First-principles data

nitrided SiO₂/Si(001), added F atom (bonded to 1 Si at 1.66 Å; 0.9 Å into the Si from the interface) at a regular Si-Si bond with added F (charge +1; 1.2 Å into the Si from the interface) in a stack / PBEsol ΔSCF on HSE06 geometries (remark: atoms' shifts narrowly missed their lab check; one small model of the interface) / core-level F 1s binding energy (from the valence band maximum of Si, calibrated to one measured line): 686.56 eV
clean (010) face of orthorhombic NiSi (Pnma, shortest axis b), F atom (in F3S; bonded to S; one of 3 alike) of reacted SF6 (split into F3S (on Ni) and 3 × F (on Si)), θ = 0.89 nm⁻² / r2SCAN ΔSCF on r2SCAN+rVV10 geometries (remark: its lab check passed, but had no case like this; the thin slab distorts; the surface is metastable, as it has a lower form; other products may be lower) / core-level F 1s binding energy (from the Fermi level, calibrated to one measured line): 686.48 eV
clean Rh(111), F atom (bonded to S; one of 2 alike) of intact adsorbed SF4, θ = 1.01 nm⁻² / PBEsol ΔSCF on r2SCAN+rVV10 geometries (remark: its lab check passed, but had no case like this) / core-level F 1s binding energy (from the Fermi level, calibrated to one measured line): 684.74 eV
bare MgO(100), F atom (bonded to W; one of 2 alike) of intact adsorbed WF6, coverage 0.71 per nm² / r2SCAN ΔSCF on r2SCAN+rVV10 geometries (remark: its lab check passed, but had no case like this; a bond of the surface opens; less sure, as electrons probably drifted into a level that the hole pulls down) / core-level F 1s binding energy (from the vacuum level of the adsorbate-free surface, calibrated to one measured line): 689.73 eV
clean Mo(110), F atom (bonded to 3 Mo of the surface; one of 2 alike) of reacted XeF2 (split into Xe (on Mo) and 2 × F (on Mo)), θ = 0.89 nm⁻² / r2SCAN ΔSCF on r2SCAN+rVV10 geometries (remark: its lab check passed, but had no case like this; other products may be lower) / core-level F 1s binding energy (from the Fermi level, calibrated to one measured line): 684.69 eV
bare Ru(0001), F atom (bonded to 2 Ru of the surface) of reacted NF3 (split into N (on Ru) and 3 × F (on Ru)), coverage 0.99 per nm² / PBEsol ΔSCF on r2SCAN+rVV10 geometries (remark: its lab check passed, but had no case like this; other products may be lower) / core-level F 1s binding energy (from the Fermi level, calibrated to one measured line): 682.95 eV
clean (110) surface of RuAl, F atom (bonded to Al of the surface; one of 2 alike) of reacted ClF3 (split into Cl (on Al and Ru), F (on Al and Ru) and 2 × F (on Al)), θ = 1.00 nm⁻² / RPBE ΔSCF on r2SCAN+rVV10 geometries (remark: its lab check passed, but had no case like this; other products may be lower) / core-level F 1s binding energy (from the Fermi level, calibrated to one measured line): 684.06 eV
amorphous Si₃N₄ bearing 4.3 NH₂ groups and 4.3 NH groups per square nanometer, F atom (bonded to Si of the surface; the lower in binding energy of 2 such) of reacted F2 (split into 2 × F (on Si)), θ = 0.86 nm⁻² / r2SCAN ΔSCF on r2SCAN+rVV10 geometries (remark: its lab check passed, but had no case like this; one small patch, and a learned potential made the glass; the surface is metastable, as it has a lower form; other products may be lower) / core-level F 1s binding energy (from the vacuum level of the adsorbate-free surface, calibrated to one measured line): 689.62 eV